{"formula": "ScSbSe3", "sg": "P21/m, monoclinic", "case": "uniaxial strain ε = -1% along [100]", "xc": "TASK", "calculated smallest direct gap [eV]": 1.446}
{"formula": "RbTlSn2Cl6", "sg": "R3, rhombohedral", "xc": "DFT-PBEsol", "calculated smallest direct gap [eV]": 2.329}
{"formula": "NaBa2TaO5", "sg": "Immm, orthorhombic", "xc": "DFT-HSE06", "calculated smallest direct gap [eV]": 4.398}
{"formula": "In2GaAl3As6", "sg": "P31m", "xc": "DSH", "calculated smallest direct gap [eV]": 1.772}